Formula & Case & Method & Remark & Common logarithm of the rate constant in s⁻¹ for the adsorbed reactant to cross the barrier at 800 °C & Common logarithm of the rate constant in s⁻¹ for the adsorbed reactant to cross the barrier at 1000 °C \\
\hline
otherwise H-terminated Si(001)-(2×1) with rebonded SB steps & reaction Si2H6(g) → Si2H5* + H* (dissociative adsorption) at the two atoms of the upper terrace's last dimer (bare Si and bare Si), cell cross-section 4.73 nm² parallel to the surface & transition-state theory on r²SCAN+rVV10 & this method missed its lab check on barriers; a bare dimer is flat rather than buckled in some state & 10.6 & 10.6 \\